Formula & Space group & Theory & Result \\
\hline
IrP & Pnma & DFT (r2SCAN) & atomic volume 14.4 Å^3/atom \\
PrScO3 & Pnma & DFT (LDA) & high-frequency dielectric constant 5.00; frequency of the lowest Γ-point optical mode 93 cm-1; maximum phonon frequency ω_max at Γ (with NAC) 682 cm-1; mean polar phonon frequency 221 cm-1 \\
LuOs2Ge2 & I4/mmm & DFT (r2SCAN) & density 13.38 g/cm^3; energy relative to the most stable decomposition products 76 meV atom⁻¹; cohesion energy 6.03 eV/atom; total density of states (TDOS) at EF 0.56 per eV per atom \\
VAl3B4 & R-3m & PBEsol, Reuss's bound at 300 K & PBEsol Reuss bulk modulus KR at 300 K 146 GPa \\